Calculated properties

## orthorhombic Zr3MoPd2Si3 (Amm2, no. 38)
PET-OMat-S (machine-learned potential) results
volume: 17 Å³ per atom

## rhombohedral Be3ZnSeTe3 (R3m, no. 160)
GGA-PBEsol results
volume: 22 Å³ per atom

## tetragonal CsKMg2Sb2 (P4mm, no. 99)
LDA results
mean electron mass: 0.28 electron masses

## tetragonal LaNiSn2Ge (I4mm, no. 107)
MACE-MPA-0 (machine-learned potential) results
remark: without LO-TO splitting
top optical phonon: 243 cm⁻¹

## trigonal NiAuSn2 (P-3m1, no. 164)
RPA@r²SCAN results
energy of formation: -0.2 eV per atom

## rhombohedral Sc2GaAl3 (R-3m, no. 166)
GGA-PBEsol results
lowest optical phonon at the zone centre (negative if imaginary): 111.4 cm⁻¹

## cubic MgHfPd2 (Fm-3m, no. 225), under biaxial strain of +3% in the (111) plane, other dimensions fixed
PET-OMat-S (machine-learned potential) results
energy relative to the unstrained cell: 25.50 meV/atom
mean in-plane stress, positive in tension: 7.308 GPa

## tetragonal MgGaP (P4/nmm, no. 129)
BEEF-vdW results
density of states within about 0.4 eV of the Fermi level: 0.339 states/eV per atom

## MgCuZnCdSe4 (I-4)
r²SCAN+D4 results
density of states within about 0.2 eV of the Fermi level: 0.679 states/eV per atom

## Ag2Al2TeSe3 (C2)
HSE06 results
volume: 26 Å³ per atom

## rhombohedral BaSrLaRuO6 (R3, no. 146), ε_[11-20] = +1.5%, uniaxial
HSE06 results
remark: not the ground state
largest spin moment on one atom: 1.890 μB
energy relative to the unstrained cell: 1.318 meV/atom
uniaxial stress, positive in tension: 1.890 GPa

## tetragonal TiRhAl2 (P4mm, no. 99)
OFR2 results
volume: 15 Å³ per atom

## AgGa3 (P4/mmm)
GGA-PBEsol results
energy of formation: 0.0 eV per atom

## triclinic Cu2GaAlS3Se (P1, no. 1)
r²SCAN results
mean electron mass: 0.20 electron masses

## Sn5Te (C2/m)
GGA-PBEsol results
density of states within about 0.2 eV of the Fermi level: 0.496 states/eV per atom
shear modulus (Hill average): 18.73 GPa
Young's modulus (Hill average): 50.47 GPa
Poisson's ratio (Hill average): 0.347
longitudinal speed of sound in a polycrystal: 3.259 km/s
transverse speed of sound in a polycrystal: 1.578 km/s

## trigonal SrCaAg2Ga2 (P-3m1, no. 164)
HSE12s+SOC results
volume: 25 Å³ per atom